Simulation summary

Crystal	System	Theory	Remark	Core-level Zn 2p binding-energy shift (relative to its element's mean in the defect-free film) [eV]
a-InGaZnO4	Zn atom (with a share of the trapped electrons; neighbours O at 1.98, 1.99 and 2.17 Å; nearest metal In at 2.57 Å; 1.68 Å from the defect) at an O vacancy (charge 0; the missing O was bonded to 3 In and 1 Zn; nearest metals In at 1.7 Å, Zn at 1.7 Å, In at 2.3 Å, In at 2.6 Å and Ga at 3.6 Å)	HSE06 ΔSCF on r²SCAN geometries	not checked against measurements; a learned potential made the glass	0.49